With transition-state theory with Eckart tunneling on ωB97M-V//ωB97X-D3(BJ), we obtain for the gas-phase reaction Hf(N(CH3)2)3Cp + HOSiH2OSiH2OH → Hf(OSiH2OSiH2OH)(N(CH3)2)2Cp + HN(CH3)2 (second reactant: a molecular model of a pair of neighbouring silanols; surface modeled: silica) (remark: not checked against measurements; a proton relay through the neighboring OH wasn't searched, and can be far lower; overstated, as the saddle lies below the reactants) a log₁₀[k_∞(100 °C)/(cm³ molec⁻¹ s⁻¹)] of -11.8, a log₁₀[k_∞(200 °C)/(cm³ molec⁻¹ s⁻¹)] of -13.2, a log₁₀[k_∞(300 °C)/(cm³ molec⁻¹ s⁻¹)] of -14.1 and a log₁₀[k_∞(400 °C)/(cm³ molec⁻¹ s⁻¹)] of -14.7.

With transition-state theory with Eckart tunneling on PW6B95-D3(BJ)//ωB97X-D3(BJ), we obtain for the homogeneous gas-phase protolytic reaction between RuF5 and N2H4 producing Ru(NH2NH)F4 and HF (remark: the same calculation in ωB97M-V missed its lab check on rates; in ωB97M-V at 300 °C it's limited by collisions, so only an upper bound; needs a change of spin, so may be far slower; overstated, as the saddle lies below the reactants) a log₁₀(k_∞/cm³ molecule⁻¹ s⁻¹) at 100 °C for the quartet pathway of -9.4, a log₁₀(k_∞/cm³ molecule⁻¹ s⁻¹) at 200 °C for the quartet pathway of -9.3, a log₁₀(k_∞/cm³ molecule⁻¹ s⁻¹) at 300 °C for the quartet pathway of -9.3 and a log₁₀(k_∞/cm³ molecule⁻¹ s⁻¹) at 400 °C for the quartet pathway of -9.2.

Calculations on the gas-phase protolysis MoO2I2 + N2H4 → MoO2(NH2NH)I + HI with transition-state theory with Eckart tunneling on CCSD(T)//ωB97X-D3(BJ) (remark: the same calculation in ωB97M-V missed its lab check on rates; its basis overbinds saddles with such heavy atoms, so the barrier is probably too low) yield a log₁₀[k_∞(100 °C)/(cm³ molec⁻¹ s⁻¹)] of -16.2, a log₁₀[k_∞(200 °C)/(cm³ molec⁻¹ s⁻¹)] of -16.0, a log₁₀[k_∞(300 °C)/(cm³ molec⁻¹ s⁻¹)] of -15.9 and a log₁₀[k_∞(400 °C)/(cm³ molec⁻¹ s⁻¹)] of -15.7.

With transition-state theory with Eckart tunneling on r2SCAN-D4//ωB97X-D3(BJ), we obtain for the homogeneous gas-phase protolytic reaction between In(CH3)3 and HCl producing In(CH3)2Cl and CH4 (remark: the same calculation in ωB97M-V missed its lab check on rates) a log₁₀[k_∞(100 °C)/(cm³ molec⁻¹ s⁻¹)] of -12.4, a log₁₀[k_∞(200 °C)/(cm³ molec⁻¹ s⁻¹)] of -12.6, a log₁₀[k_∞(300 °C)/(cm³ molec⁻¹ s⁻¹)] of -12.7 and a log₁₀[k_∞(400 °C)/(cm³ molec⁻¹ s⁻¹)] of -12.8.

Calculations on the gas-phase silylation Si(CH3)3(N(CH3)2) + Si2H6 → CH3N(CH3)Si(CH3)2SiH3 + SiH3CH3 with transition-state theory with Eckart tunneling on ωB97M-V//ωB97X-D3(BJ) (remark: not checked against measurements) yield a log₁₀[k_∞(100 °C)/(cm³ molec⁻¹ s⁻¹)] of -62.8, a log₁₀[k_∞(200 °C)/(cm³ molec⁻¹ s⁻¹)] of -52.9, a log₁₀[k_∞(300 °C)/(cm³ molec⁻¹ s⁻¹)] of -46.4 and a log₁₀[k_∞(400 °C)/(cm³ molec⁻¹ s⁻¹)] of -41.8.

Calculations on Rh(acac)(CO) + CH3CH2I → Rh(C2H5)(acac)I(CO) (gas-phase oxidative addition) (acac: acetylacetonate) with transition-state theory with Eckart tunneling on ωB97M-V//ωB97X-D3(BJ) (remark: this method missed its lab check on rates; overstated, as the saddle lies below the reactants; may be far slower at low pressure; backside and radical paths weren't searched) yield a log₁₀[k_∞(100 °C)/(cm³ molec⁻¹ s⁻¹)] of -12.2, a log₁₀[k_∞(200 °C)/(cm³ molec⁻¹ s⁻¹)] of -12.9, a log₁₀[k_∞(300 °C)/(cm³ molec⁻¹ s⁻¹)] of -13.3 and a log₁₀[k_∞(400 °C)/(cm³ molec⁻¹ s⁻¹)] of -13.6.

Calculations on the gas-phase reaction Ru(chd)(CO)2 + HOSiH2OSiH2OH → RuH(OSiH2OSiH2OH)(chd)(CO)2 (second reactant: a molecular model of a pair of neighbouring silanols; surface modeled: silica; chd: 1,3-cyclohexadiene) with transition-state theory with Eckart tunneling on r2SCAN-D4//ωB97X-D3(BJ) (remark: not checked against measurements; a proton relay through the neighboring OH wasn't searched, and can be far lower) yield a log₁₀[k_∞(100 °C)/(cm³ molec⁻¹ s⁻¹)] of -25.1, a log₁₀[k_∞(200 °C)/(cm³ molec⁻¹ s⁻¹)] of -23.4, a log₁₀[k_∞(300 °C)/(cm³ molec⁻¹ s⁻¹)] of -22.2 and a log₁₀[k_∞(400 °C)/(cm³ molec⁻¹ s⁻¹)] of -21.4.

With transition-state theory with Eckart tunneling on PW6B95-D3(BJ)//ωB97X-D3(BJ), we obtain for the homogeneous gas-phase protolytic reaction between In(CH3)3 and N2H4 producing In(NH2NH)(CH3)2 and CH4 (remark: the same calculation in ωB97M-V missed its lab check on rates) a log₁₀[k_∞(100 °C)/(cm³ molec⁻¹ s⁻¹)] of -23.8, a log₁₀[k_∞(200 °C)/(cm³ molec⁻¹ s⁻¹)] of -21.9, a log₁₀[k_∞(300 °C)/(cm³ molec⁻¹ s⁻¹)] of -20.5 and a log₁₀[k_∞(400 °C)/(cm³ molec⁻¹ s⁻¹)] of -19.5.

With transition-state theory with Eckart tunneling on r2SCAN-D4//ωB97X-D3(BJ), we obtain for the gas-phase reaction HfI4 + cyclo[NHSiH2NHSiH2] → Hf(NHSiH2NHSiH2I)I3 (second reactant: a molecular model of a silazane ring of two Si; surface modeled: silicon nitride) (remark: not checked against measurements; a structure keeps a stray imaginary mode; overstated, as the saddle lies below the reactants) a log₁₀[k_∞(100 °C)/(cm³ molec⁻¹ s⁻¹)] of -14.5, a log₁₀[k_∞(200 °C)/(cm³ molec⁻¹ s⁻¹)] of -14.6, a log₁₀[k_∞(300 °C)/(cm³ molec⁻¹ s⁻¹)] of -14.7 and a log₁₀[k_∞(400 °C)/(cm³ molec⁻¹ s⁻¹)] of -14.7.

Calculations on the gas-phase oxidative addition Ru(C2H5)Cp(CO) + CH3OH → RuH(C2H5)(CH3O)Cp(CO) with transition-state theory with Eckart tunneling on r2SCAN-D4//ωB97X-D3(BJ) (remark: the same calculation in ωB97M-V missed its lab check on rates; may be far slower at low pressure) yield a log₁₀[k_∞(100 °C)/(cm³ molec⁻¹ s⁻¹)] of -23.5, a log₁₀[k_∞(200 °C)/(cm³ molec⁻¹ s⁻¹)] of -21.6, a log₁₀[k_∞(300 °C)/(cm³ molec⁻¹ s⁻¹)] of -20.4 and a log₁₀[k_∞(400 °C)/(cm³ molec⁻¹ s⁻¹)] of -19.5.

With transition-state theory with Eckart tunneling on ωB97M-V//ωB97X-D3(BJ), we obtain for the homogeneous gas-phase protolytic reaction between SiH2I2 and HCl producing SiHClI2 and H2 (remark: this method missed its lab check on rates) a log₁₀[k_∞(100 °C)/(cm³ molec⁻¹ s⁻¹)] of -35.1, a log₁₀[k_∞(200 °C)/(cm³ molec⁻¹ s⁻¹)] of -30.4, a log₁₀[k_∞(300 °C)/(cm³ molec⁻¹ s⁻¹)] of -27.3 and a log₁₀[k_∞(400 °C)/(cm³ molec⁻¹ s⁻¹)] of -25.1.

With transition-state theory with Eckart tunneling on ωB97M-V//ωB97X-D3(BJ), we obtain for the vapor-phase conversion of Rh(CH2CHCH2)3 and Al(CH3)3 into Rh(CH2CHCH2)2(CH3) and Al(CH2CHCH2)(CH3)2 by exchange of ligands (remark: not checked against measurements; part of the path wasn't followed, so the barrier may be higher; a lower saddle may exist) a log₁₀[k_∞(100 °C)/(cm³ molec⁻¹ s⁻¹)] of -24.9, a log₁₀[k_∞(200 °C)/(cm³ molec⁻¹ s⁻¹)] of -23.1, a log₁₀[k_∞(300 °C)/(cm³ molec⁻¹ s⁻¹)] of -21.9 and a log₁₀[k_∞(400 °C)/(cm³ molec⁻¹ s⁻¹)] of -21.0.